Sc8P3S4 [C2/m] was studied in r2SCAN+rVV10, where its electronic density of states near the Fermi level (within about 0.4 eV) equals 0.397 states/eV per atom. Within r2SCAN meta-GGA, Ge substituting for Si in Sr2RuRhSi2 [P-4m2] (25% Ge) (remark: doubtful: it relaxed to a cell whose proportions differ from the given one's by over 8%) is found to have an electronic density of states near the Fermi level (within about 0.4 eV) of 0.519 states/eV per atom. The (110) surface of antifluorite lithium sulfide [Fm3̄m, no. 225] (film thickness 10.1 Å) was studied in PBEsol+D3(BJ), where its electron affinity equals 2.07 eV. A two-dimensional (2D) nanosheet of Ti₂Sn₃Se₁₀ [C2/m, no. 12] (2-layer slab) was studied in LDA (VWN), where its theoretical bandgap equals 0.00 eV. A neutral W-on-Ta antisite in Ta2WMo2Si3 [C2/c] (32-atom cell) was studied in optB88-vdW, where its electronic density of states near the Fermi level (within about 0.4 eV) equals 0.510 states/eV per atom. Within MS-B86bl, WMo₅Ir₄Pt₂ [Pmm2, no. 25] is found to have an electronic density of states near the Fermi level (within about 0.4 eV) of 0.625 states/eV per atom. Within r2SCAN+D3(BJ), gallium replacing silver in wurtz-stannite Ag₂CdGeS₄ (1 of 8 replaced) (remark: doubtful: it includes the strain energy of another functional's geometry) is found to have a ΔE_sub of 0.61 eV. The (010) surface of PbSnSTe [Cm, no. 8] (film thickness 4.3 Å) was studied in DFT-LDA, where its theoretical bandgap equals 1.22 eV. Within DFT (PBEsol), gadolinium replacing yttrium in fergusonite yttrium niobate (1 of 4 replaced) is found to have a total spin magnetic moment of the cell of 7 Bohr magnetons and a largest local magnetic moment (spin contribution) of 6.870 Bohr magnetons. Within mBEEF, the (100) surface of LaCuAlSi₂ [I4̄m2, no. 119] (film thickness 8.1 Å) is found to have an electron work function of 3.89 eV. Within DFT (PBEsol), NbRhCo₂ [P4/mmm, no. 123] is found to have an electronic density of states near the Fermi level (within about 0.4 eV) of 0.945 states/eV per atom. Sb12P2Se14Te7 [R3] (far pair) was studied in HSE06+D3(BJ), where its theoretical largest eigenvalue gap in the neighborhood of the Fermi level equals 0.638 eV and its theoretical energy of the lowest unoccupied state relative to the highest occupied state equals 0.638 eV.